At the DFT-r2SCAN level, Fe3Ni2(1 0 0) surface (Pmna) (6.0 Å thick layer) (remark: doubtful: it includes the strain energy of another functional's geometry) shows a surface energy of 2.3 J m⁻². According to DFT-r2SCAN, the (110) surface of IrCo4Al5 (P4/mmm) (4.1 Å film) has a surface energy of 2.5 J m⁻². According to SCAN+rVV10, YInGaN3(0 0 1) surface (P21) (10.6 Å thick layer) (remark: doubtful: it includes the strain energy of another functional's geometry) has a surface energy of 1.7 J m⁻². According to DFT-r2SCAN, LaAgCuGe2(1 0 0) surface (I-4m2) (6.4 Å thick layer) has a surface energy of 1.3 J m⁻².